We ran r²SCAN+rVV10 on AgAl(SO4)2 (space group C2/m) and found that its dominant Raman peak position (shifts > 50 cm⁻¹) is 1037 1/cm, its Raman efficiency of the most intense line above 50 cm⁻¹ is 61.0 10⁻⁹ per cm and steradian, its total Raman scattering efficiency above 50 cm⁻¹ (excluding LO modes) is 226.2 10⁻⁹ per cm and steradian, its fraction of the total integrated Raman intensity in the strongest peak is 27 % and its maximum phonon frequency ω_max at the Gamma point (no NAC) is 1295 1/cm.